Mg2Cd2HgTe5 [R3m] / PET-MAD-S 1.6 (machine-learned potential) / mean atomic volume: 34.7 Å³ per atom
copper gallium aluminum oxide Cu2GaAlO4 [C2/m, no. 12], under biaxial strain of -1.5% in the (001) plane / PBE / computed minimum vertical band gap: 1.543 eV
ordered Si1.5Ge0.5C [Pmm2, no. 25], under biaxial strain of +0.8% in the (010) plane / PBEsol (remark: doubtful: the k-mesh, or the interpolation on it, may be too coarse) / mean atomic volume: 13.2 Å³ per atom
Sb4SeS [P-3m1] / LDA (remark: doubtful) / D(E) averaged from about 0.4 eV below to about 0.4 eV above EF: 0.449 states/eV per atom
GeSi5 [Pmma, no. 51], -2.4% [010] uniaxial strain, lateral dimensions fixed / GFN1-xTB (tight binding) (remark: doubtful: the gap is so narrow that the bands may be inverted) / hole conductivity effective mass (directional harmonic mean): 0.279 m₀
HgSiSb2 [R3m, no. 160] / PBE+D3(BJ) / formation energy per atom: 0.30 eV per atom
ordered RuGe0.25Si0.75 [R3, no. 146], -2.4% [0001] uniaxial strain / r2SCAN / computed minimum vertical band gap: 0.333 eV
InSi2NbO8 [I-4m2] / PET-MAD-S 1.6 (machine-learned potential) / bulk modulus: 224 GPa